With r2SCAN, we obtain for YSc2Ge4 (space group Immm) a near-Fermi-level density of states (DOS, window half-width ≈ 0.2 eV) of 0.342 states/eV per atom. With PBEsol, we obtain for cubic AgRh$_{7}$ (space group Fm$\bar{3}$m, cubic) ((001) in-plane biaxial strain of -1.2%) a near-Fermi-level density of states (DOS, window half-width ≈ 0.2 eV) of 1.537 states/eV per atom, an E(ε) − E(0) of 4.807 meV/atom and an average in-plane stress (tensile positive) of -4.706 GPa. With r2SCAN-L, we obtain for monoclinic Ga$_{4}$Au$_{2}$Sc$_{3}$ (space group C2/m, monoclinic) a near-Fermi-level density of states (DOS, window half-width ≈ 0.2 eV) of 0.524 states/eV per atom. Calculations on tetragonal Ta$_{2}$PbBaO$_{6}$ (space group P4/mmm, tetragonal) ((001) in-plane biaxial strain of +2%) with PBEsol yield a near-Fermi-level density of states (DOS, window half-width ≈ 0.2 eV) of 0.351 states/eV per atom, an E(ε) − E(0) of 13.22 meV/atom and an average in-plane stress (tensile positive) of 7.744 GPa. Calculations on trigonal Al$_{2}$B$_{2}$P$_{3}$Sb (space group P3m1, trigonal) (fixed Al$_{2}$B$_{2}$P$_{3}$As cell) with LDA yield a near-Fermi-level density of states (DOS, window half-width ≈ 0.2 eV) of 0.281 states/eV per atom. Calculations on orthorhombic CuMg$_{4}$Se$_{5}$ (space group Immm, orthorhombic) with HSE06 yield a near-Fermi-level density of states (DOS, window half-width ≈ 0.2 eV) of 0.147 states/eV per atom. Calculations on trigonal Ga$_{2}$Fe$_{2}$Te$_{5}$ (space group P$\bar{3}$m1, trigonal) with LDA (remark: not the ground state) yield a near-Fermi-level density of states (DOS, window half-width ≈ 0.2 eV) of 0.582 states/eV per atom, a spin polarisation near the Fermi level of -14.85 % and a maximum local spin moment of 1.374 μB. Calculations on rhombohedral GaHf$_{2}$C (space group R3m, rhombohedral) with HSE06 (remark: doubtful: the average over energy may be far from the value at the Fermi level itself, and can even change the other way) yield a near-Fermi-level density of states (DOS, window half-width ≈ 0.2 eV) of 0.188 states/eV per atom. With LDA, we obtain for tetragonal S (space group I4/mmm, tetragonal) a near-Fermi-level density of states (DOS, window half-width ≈ 0.2 eV) of 0.300 states/eV per atom and an average Fermi velocity of 9.420 10⁵ m/s. With HSE06, we obtain for tetragonal Ti$_{2}$ZrN$_{3}$ (space group I4/mmm, tetragonal) (-0.75% uniaxial deformation along [110]) a near-Fermi-level density of states (DOS, window half-width ≈ 0.2 eV) of 0.284 states/eV per atom. Calculations on tetragonal MoZr$_{5}$Si$_{4}$ (space group P4/m, tetragonal) with SCAN yield a near-Fermi-level density of states (DOS, window half-width ≈ 0.2 eV) of 0.457 states/eV per atom. Calculations on monoclinic FeRuP$_{2}$ (space group P2$_{1}$/m, monoclinic) (ε$_{biax}$ = +1% in the (001) plane, all other strains zero) with r2SCAN yield a near-Fermi-level density of states (DOS, window half-width ≈ 0.2 eV) of 0.339 states/eV per atom, a spin polarisation near the Fermi level of -16.74 % and a maximum local spin moment of 0.632 μB. Calculations on GaCr$_{2}$C MAX phase (ε$_{biax}$ = -3% in the (0001) plane, all other strains zero) with PBEsol yield a near-Fermi-level density of states (DOS, window half-width ≈ 0.2 eV) of 0.676 states/eV per atom, an E(ε) − E(0) of 29.55 meV/atom and an average in-plane stress (tensile positive) of -15.97 GPa. With OFR2, we obtain for tetragonal Al$_{4}$Ni (space group I4/m, tetragonal) ((001) in-plane biaxial strain of -1.2%) a near-Fermi-level density of states (DOS, window half-width ≈ 0.2 eV) of 0.411 states/eV per atom. Calculations on hexagonal AuScCa (space group P$\bar{6}$2m, hexagonal) with r2SCAN-L yield a near-Fermi-level density of states (DOS, window half-width ≈ 0.2 eV) of 1.082 states/eV per atom. Calculations on rhombohedral Nb$_{3}$Sb$_{2}$ (space group R$\bar{3}$m, rhombohedral) with r2SCAN+D3(BJ)-ATM yield a near-Fermi-level density of states (DOS, window half-width ≈ 0.2 eV) of 0.650 states/eV per atom. With optB88-vdW, we obtain for orthorhombic RuCo$_{2}$IrSi$_{4}$ (space group Pmmm, orthorhombic) (under 10 GPa) a near-Fermi-level density of states (DOS, window half-width ≈ 0.2 eV) of 0.436 states/eV per atom. With PBEsol, we obtain for rhombohedral AgPt$_{2}$Mg$_{4}$ (space group R$\bar{3}$m, rhombohedral) (ε$_{biax}$ = -2.4% in the (0001) plane, all other strains zero) a near-Fermi-level density of states (DOS, window half-width ≈ 0.2 eV) of 0.356 states/eV per atom, an E(ε) − E(0) of 15.56 meV/atom and an average in-plane stress (tensile positive) of -5.878 GPa. With r2SCAN, we obtain for MnBi2O6 (space group P-31m) a near-Fermi-level density of states (DOS, window half-width ≈ 0.2 eV) of 0.325 states/eV per atom and a spin polarisation near the Fermi level of -4.12 %. With OFR2, we obtain for NiAs-type AlAs (space group P63/mmc) (+1% uniaxial strain along [0001]) a near-Fermi-level density of states (DOS, window half-width ≈ 0.2 eV) of 0.207 states/eV per atom, an average Fermi velocity of 6.257 10⁵ m/s, an E(ε) − E(0) of 0.456 meV/atom and a tension-positive uniaxial stress of 0.882 GPa. Calculations on BaRhCoSnSi (space group Imm2) with vdW-DF2 yield a near-Fermi-level density of states (DOS, window half-width ≈ 0.2 eV) of 0.408 states/eV per atom. Calculations on GaMo$_{2}$C MAX phase (+1.5% uniaxial deformation along [11$\bar{2}$0]) with LDA yield a near-Fermi-level density of states (DOS, window half-width ≈ 0.2 eV) of 0.583 states/eV per atom. With PBEsol, we obtain for orthorhombic Cu$_{2}$Pt$_{3}$Ti (space group Cmmm, orthorhombic) a near-Fermi-level density of states (DOS, window half-width ≈ 0.2 eV) of 0.385 states/eV per atom, a polycrystalline shear modulus in the Voigt-Reuss-Hill approximation of 94.33 GPa, a Young's modulus (Voigt–Reuss–Hill average) of 249.0 GPa, a Poisson's ratio ν$_{H}$ in the Hill approximation of 0.320, a polycrystalline longitudinal sound velocity of 4.822 km/s and a transverse elastic wave velocity in the polycrystal of 2.482 km/s. Calculations on Ti2InN (space group R3m) (-4.5% biaxial strain in the (11-20) plane, other dimensions held) with r2SCAN yield a near-Fermi-level density of states (DOS, window half-width ≈ 0.2 eV) of 0.500 states/eV per atom, an average Fermi velocity of 3.133 10⁵ m/s, an E(ε) − E(0) of 77.92 meV/atom and an average in-plane stress (tensile positive) of -21.24 GPa.